Relaxed structures from a DFT study of the reaction MoO2Br2* + Si* → MoO2Br* + SiBr* on Si-terminated Mo3Si(110) precovered with 11.8 O per nm²

They can include metastable forms and reference structures, such as a clean host or a free molecule. Learned potentials proposed many of the starting structures, and made any amorphous part.

A slab (Mo48O16Si24), relaxed in rev-vdW-DF2 with the first 32 atoms held:
88
Lattice="11.9807 0 0 -3.9936 11.2955 0 0 0 25" pbc="T T F"
Si 5.99 0 6
Si 9.984 1.412 6
Si 1.997 2.824 6
Si 5.99 4.236 6
Si -1.997 5.648 6
Si 1.997 7.06 6
Si 5.99 8.472 6
Si -1.997 9.884 6
Mo 0.499 0.706 6.865
Mo 3.494 0.706 6.865
Mo -0.499 3.53 6.865
Mo 8.486 3.53 6.865
Mo 4.493 6.354 6.865
Mo 7.488 6.354 6.865
Mo 0.499 9.178 6.865
Mo 3.494 9.178 6.865
Mo 7.987 0.706 7.729
Mo 5.99 2.118 7.729
Mo 3.994 3.53 7.729
Mo 1.997 4.942 7.729
Mo 0 6.354 7.729
Mo -1.997 7.766 7.729
Mo 7.987 9.178 7.729
Mo 5.99 10.589 7.729
Mo 1.498 2.118 8.594
Mo 10.483 2.118 8.594
Mo 6.489 4.942 8.594
Mo 9.485 4.942 8.594
Mo 2.496 7.766 8.594
Mo 5.491 7.766 8.594
Mo -1.498 10.589 8.594
Mo 1.498 10.589 8.594
Si 3.972 1.421 9.432
Si 7.96 2.815 9.43
Si 4.016 5.661 9.416
Si 0.03 0.031 9.502
Si 0.033 4.206 9.464
Si 7.968 7.079 9.475
Si 0.011 8.427 9.463
Si 3.97 9.889 9.512
Mo 5.484 3.505 10.248
Mo 6.501 0.748 10.349
Mo 2.546 3.559 10.327
Mo 1.466 6.323 10.282
Mo -1.491 6.373 10.299
Mo 9.451 0.646 10.361
Mo -2.553 9.098 10.373
Mo 6.501 9.242 10.425
Mo 9.945 3.501 11.02
Mo -0.062 10.543 10.975
Mo 6.001 6.37 11.148
Mo 3.938 7.732 11.101
Mo 7.987 4.959 11.211
Mo 2.041 0.725 11.345
Mo -0.015 2.189 11.433
Mo 1.957 9.18 11.393
Mo 4.599 2.009 11.999
Mo 0.399 4.998 12.018
Mo 3.696 4.965 12.008
Mo 7.506 2.155 12.056
Mo -0.61 7.709 12.094
Mo 7.6 10.714 12.093
Mo 4.355 10.578 12.17
Mo 8.459 7.809 12.287
Si 5.987 4.092 12.718
Si 1.966 6.743 12.862
Si 2.329 3.265 13.024
O 6.417 7.135 13.043
O 8.611 5.819 13.131
O 3.604 6.86 13.081
Si 6.031 8.743 13.075
O 2.5 10.309 13.146
O -2.593 11.063 13.11
O 11.188 1.205 13.201
O 2.883 1.72 13.165
O 0.685 3.255 13.199
Si 9.965 4.872 13.22
O 1.189 8.146 13.188
Si -1.278 10.056 13.226
Si 1.101 11.191 13.224
Si 9.874 2.212 13.28
O -0.78 5.948 13.515
O -1.871 8.523 13.549
O 8.532 1.242 13.552
O 7.546 9.26 13.589
O 4.849 9.496 13.849
O 9.901 3.562 14.28
O -0.07 10.548 14.267
